Computed values

Crystal  System  Theory  Remark  Work function of the surface without the monolayer [eV]
(100) face of bare copper  ordered monolayer of the phosphonic acid C11H26NO3P (R-PO(OH)2 → RPO3H* + ½ H2, R = 11-aminoundecyl), 3.94 molecules per square nanometre, with 1 in the computational cell  optB88-vdW on rev-vdW-DF2 geometries  not checked against measurements; noisy by about 0.05 eV  4.87
(110) face of bare tantalum  ordered monolayer of the carboxylic acid C7H5F9O2 (R-COOH → RCOO* + ½ H2, R = 1H,1H,2H,2H-perfluorohexyl), 3.72 molecules per square nanometre, with 2 in the computational cell  r²SCAN+rVV10 on rev-vdW-DF2 geometries  not checked against measurements  5.01
bare θ-TaN(0001), ending in Ta  ordered monolayer of the amine C8H19N (R-NH2 → RNH2*, R = octyl), 4.48 molecules per nm², 1 per cell  BEEF-vdW on rev-vdW-DF2 geometries  not checked against measurements  5.26
(111) face of bare aluminum  ordered monolayer of the thiol C6H5F9S (R-SH → RS* + ½ H2, R = 1H,1H,2H,2H-perfluorohexyl), 3.63 molecules per square nanometre, with 1 in the computational cell  r²SCAN+rVV10 on rev-vdW-DF2 geometries  not checked against measurements  4.17
clean (100) facet of TiC  ordered monolayer of the carboxylic acid C7H6O2 (R-COOH → RCOO* + ½ H2, R = phenyl), 3.06 molecules per square nanometre, with 2 in the computational cell  optB88-vdW on rev-vdW-DF2 geometries  not checked against measurements; noisy by about 0.05 eV  4.70
clean (100) facet of TiN  ordered monolayer of the phosphonic acid C11H25O4P (R-PO(OH)2 → RPO3H* + ½ H2, R = 11-hydroxyundecyl), 3.74 molecules per square nanometre, with 1 in the computational cell  optB88-vdW on rev-vdW-DF2 geometries  not checked against measurements; noisy by about 0.05 eV  3.20
bare Ir(111)  ordered monolayer of the carboxylic acid C11H5F17O2 (R-COOH → RCOO* + ½ H2, R = 1H,1H,2H,2H-perfluorodecyl), 2.24 molecules per nm², 1 per cell  r²SCAN+rVV10 on rev-vdW-DF2 geometries  not checked against measurements  5.64
bare Ag(111)  ordered monolayer of the phosphonic acid C11H25O4P (R-PO(OH)2 → RPO3H* + ½ H2, R = 11-hydroxyundecyl), 3.97 molecules per nm², 2 per cell  optB88-vdW on rev-vdW-DF2 geometries  not checked against measurements; noisy by about 0.05 eV  4.81